Simulation summary

manganese monotelluride (space group F-43m) by optB88-vdW+SOC => density of states within about 0.2 eV of the Fermi level 0.641 states/eV per atom, largest spin moment on one atom 4.284 μB, largest orbital moment on one atom, in size 0.031 μB [experiment: MnTe (NiAs type, P63/mmc): ordered moment 5 μB (for Mn)]
Zr3VP4 (space group P3m1) by PBEsol => density of states within about 0.2 eV of the Fermi level 0.597 states/eV per atom, shear modulus (Hill average) 88.83 GPa, Young's modulus (Hill average) 223.1 GPa, elastic constant C11 230.0 GPa, elastic constant C12 104.7 GPa, elastic constant C13 109.1 GPa
Ti2InN (space group R-3m) by rVV10 => density of states within about 0.2 eV of the Fermi level 0.682 states/eV per atom, mean Fermi velocity 2.325 10⁵ m/s
Mn2InGa (space group P4/mmm), on the lattice of Ti2InGa by PBEsol => density of states within about 0.2 eV of the Fermi level 0.698 states/eV per atom, mean Fermi velocity 3.292 10⁵ m/s, spin polarisation near the Fermi level -19.34 %, largest spin moment on one atom 3.048 μB
TaTiC2 (space group Pmmn) by r2SCAN => density of states within about 0.2 eV of the Fermi level 0.274 states/eV per atom
PtCu4 (space group I4/m) by HSE06 => density of states within about 0.2 eV of the Fermi level 0.239 states/eV per atom
SnSi6C (space group P3m1), P = 5 GPa by mBEEF => density of states within about 0.2 eV of the Fermi level 0.137 states/eV per atom
BaLa2Ga3 (space group P4/mmm) by BLYP => density of states within about 0.2 eV of the Fermi level 0.841 states/eV per atom
Y2SiTe (space group P4/mmm) by r2SCAN+SOC => density of states within about 0.2 eV of the Fermi level 0.222 states/eV per atom, mean Fermi velocity 5.091 10⁵ m/s
WCu2Ni (space group Pmmm), using the WPt2Ni cell parameters by HSE06 => density of states within about 0.2 eV of the Fermi level 0.551 states/eV per atom, mean Fermi velocity 3.918 10⁵ m/s
MgSr2Zn (space group Fm-3m) by r2SCAN => density of states within about 0.2 eV of the Fermi level 0.755 states/eV per atom, mean Fermi velocity 5.124 10⁵ m/s, Drude plasma energy (mean over directions) 4.258 eV, resistivity times mean free path, ρλ (mean over directions) 15.97 10⁻¹⁶ Ω m²
Ru2Co (space group P-62m) by vdW-DF2 => density of states within about 0.2 eV of the Fermi level 1.437 states/eV per atom
Sc4Sb3Se (space group Cmmm) by r2SCAN => density of states within about 0.2 eV of the Fermi level 0.297 states/eV per atom
Nb3N (space group R-3c) by r2SCAN => density of states within about 0.2 eV of the Fermi level 0.680 states/eV per atom
γ''-NbNi3, ε = +2% along [001], all other strain components zero by MS-PBEl => density of states within about 0.2 eV of the Fermi level 0.424 states/eV per atom, mean Fermi velocity 4.027 10⁵ m/s, energy relative to the unstrained cell 5.007 meV/atom, uniaxial stress, positive in tension 6.653 GPa
Cu7Ge (space group Fm-3m) by AM05 => density of states within about 0.2 eV of the Fermi level 0.263 states/eV per atom